First-principles data

formula  symmetry  system  method  remark  result
CuAu-I ordered InGaAs2  P-4m2  C on As's site next to Sn on In's site, In and Ga in alternate (001) planes (the real alloy is mostly random), charge 0, atom: Sn with 1 C at 2.21 Å and 3 As at 2.65 to 2.67 Å, part of the defect  HSE06 ΔSCF on r2SCAN geometries  such values missed their lab check, which had only other elements; one k-point can split like atoms by about 0.3 eV  core-level Sn 3d binding-energy shift (relative to Sn on In's site at charge +1) -0.26 eV
zinc-blende InP  -  complex formed by a Cd dopant on an In site and a Sn dopant on an In site, charge 0, atom: Sn with 4 P at 2.50 to 2.53 Å, part of the defect  HSE06 ΔSCF on r2SCAN geometries  such values missed their lab check, which had only other elements; one k-point can split like atoms by about 0.3 eV  core-level Sn 3d binding-energy shift (relative to Sn on In's site at charge +1) -0.30 eV
C  Fd-3m  complex formed by a Be substitutional and a Sn substitutional, charge 0, atom: Sn with 6 C at 1.96 to 2.30 Å and 1 Be at 2.06 Å, part of the defect  PBEsol ΔSCF on r2SCAN geometries  such values missed their lab check, which had only other elements; one k-point can split like atoms by about 0.3 eV  core-level Sn 3d binding-energy shift (relative to Sn on C's site at charge 0) 0.25 eV